Calculated properties

Cu<sub>2</sub>AlRhO<sub>4</sub> in P2/m, #10 / DD-r2SCANH with spin-orbit coupling / E<sub>g</sub>^dir − E<sub>g</sub> (DD-r2SCANH): 0.65 eV
calcite-type aluminium orthoborate / DD-r2SCANH / E<sub>g</sub>^dir − E<sub>g</sub> (DD-r2SCANH): 0.11 eV
scandium orthoaluminate in R3c, #161 / DD-r2SCANH / E<sub>g</sub>^dir − E<sub>g</sub> (DD-r2SCANH): 0.16 eV
NH<sub>4</sub>In<sub>2</sub>I<sub>3</sub> in P-42m, #111 / DD-r2SCANH with spin-orbit coupling / E<sub>g</sub>^dir − E<sub>g</sub> (DD-r2SCANH): 0.43 eV
lithium aluminum ditelluride in I-42d, #122 / DD-r2SCANH with spin-orbit coupling / E<sub>g</sub>^dir − E<sub>g</sub> (DD-r2SCANH): 0.00 eV
sodium yttrium oxide in R-3m, #166 / DD-r2SCANH with spin-orbit coupling / E<sub>g</sub>^dir − E<sub>g</sub> (DD-r2SCANH): 0.00 eV
strontium zinc niobate in P-3m1, #164 / DD-r2SCANH with spin-orbit coupling / E<sub>g</sub>^dir − E<sub>g</sub> (DD-r2SCANH): 0.30 eV
orthorhombic Ga1 Na1 Te2 in Fdd2 / DD-r2SCANH with spin-orbit coupling / E<sub>g</sub>^dir − E<sub>g</sub> (DD-r2SCANH): 0.07 eV
SnGeF<sub>4</sub> in C222<sub>1</sub>, #20 / DD-r2SCANH with spin-orbit coupling / E<sub>g</sub>^dir − E<sub>g</sub> (DD-r2SCANH): 0.59 eV
Ca<sub>2</sub>ZnWO<sub>6</sub> in P2<sub>1</sub>/c, #14 / DD-r2SCANH with spin-orbit coupling / E<sub>g</sub>^dir − E<sub>g</sub> (DD-r2SCANH): 0.02 eV
Cs<sub>2</sub>Nb<sub>3</sub>ReO<sub>12</sub> in R3m, #160 / DD-r2SCANH with spin-orbit coupling / E<sub>g</sub>^dir − E<sub>g</sub> (DD-r2SCANH): 0.02 eV
Na6ZrO5 in I4mm / DD-r2SCANH with spin-orbit coupling / E<sub>g</sub>^dir − E<sub>g</sub> (DD-r2SCANH): 0.00 eV
CaC4O4 in C2/m / DD-r2SCANH / E<sub>g</sub>^dir − E<sub>g</sub> (DD-r2SCANH): 0.05 eV
Zn<sub>2</sub>(NH<sub>2</sub>)F<sub>3</sub> in P2<sub>1</sub>/m, #11 / DD-r2SCANH with spin-orbit coupling / E<sub>g</sub>^dir − E<sub>g</sub> (DD-r2SCANH): 0.02 eV
defect chalcopyrite CdGa2Se4 in I-4 / DD-r2SCANH with spin-orbit coupling / E<sub>g</sub>^dir − E<sub>g</sub> (DD-r2SCANH): 0.00 eV
KSrTaO4 in I4mm / DD-r2SCANH with spin-orbit coupling / E<sub>g</sub>^dir − E<sub>g</sub> (DD-r2SCANH): 0.23 eV